According to DFT-PBEsol, a (101) film of Ti3Ir2Pt (about 11 Å thick ({301} on the underlying tetragonal axes)) has a theoretical bandgap energy of 0.00 eV.